DFT results

According to PBEsol, the (112) surface of Pr2Rh2Cu (space group Cmce) has an E_vac − EF of 3.56 eV.
At the r2SCAN level, B2 ZrRu(110) shows an E_vac − EF of 4.19 eV.
At the r2SCAN level, the (10-10) surface plane of titanium molybdenum nitride TiMoN2 (space group No. 194) shows an E_vac − EF of 3.68 eV.
At the r2SCAN level, intermetallic Er2Fe3Al(10-17) (space group No. 166) shows an E_vac − EF of 3.40 eV.
According to r2SCAN, the (101) surface of NbVP (space group Pnma) has an E_vac − EF of 4.01 eV.
According to r2SCAN+rVV10, Ag2Te2S(310) (space group No. 12) has an E_vac − EF of 5.04 eV.
According to r2SCAN, anti-ThCr2Si2-type Er2BiO2(001) (space group No. 139) has an E_vac − EF of 5.35 eV.
At the r2SCAN level, the (120) surface plane of hafnium platinum nitride Hf3PtN (space group No. 62) shows an E_vac − EF of 3.71 eV.
At the r2SCAN+rVV10 level, antiperovskite La3InO(110) (space group No. 221) shows an E_vac − EF of 2.79 eV.
According to r2SCAN, the (111) surface of Sc2OsIr (space group Fm-3m) has an E_vac − EF of 3.89 eV.
At the r2SCAN level, intermetallic Fe8Co2Ga(101) (space group No. 12) shows an E_vac − EF of 3.89 eV.
According to r2SCAN, the (110) surface plane of niobium rhodium antimonide NbRhSb (space group No. 216) has an E_vac − EF of 4.57 eV.
According to r2SCAN, the (110) surface of MnCu8 (space group I4/mmm) has an E_vac − EF of 4.42 eV.
According to r2SCAN, intermetallic Cu10In7(010) (space group No. 12) has an E_vac − EF of 4.39 eV.
At the r2SCAN level, the (211) surface of PuPd8 (space group I4/mmm) shows an E_vac − EF of 4.35 eV.
At the r2SCAN level, the (10-12) surface plane of silver vanadium sulfide AgVS2 (space group No. 194) shows an E_vac − EF of 4.99 eV.
According to PBEsol, the (0001) surface of Ni3InSnSe2 (space group R-3m) (no spin) has an E_vac − EF of 4.65 eV.
According to r2SCAN, tetragonal Mn2B(312) has an E_vac − EF of 4.43 eV.
According to r2SCAN, the (101) surface plane of platinum oxide PtO (space group No. 131) has an E_vac − EF of 5.56 eV.
According to r2SCAN, intermetallic La3IrSn(100) (space group No. 62) has an E_vac − EF of 2.40 eV.
At the r2SCAN+rVV10 level, the (001) surface plane of mercury indium telluride HgIn4Te3 (space group No. 12) shows an E_vac − EF of 4.19 eV.
At the r2SCAN level, the (01-15) surface plane of holmium sulfide Ho4S3 (space group No. 166) shows an E_vac − EF of 2.67 eV.
According to PBEsol, the (11-23) surface plane of titanium nitride Ti3N2 (space group No. 167) has an E_vac − EF of 3.98 eV.
At the r2SCAN level, intermetallic Y5Au2(311) (space group No. 15) shows an E_vac − EF of 2.74 eV.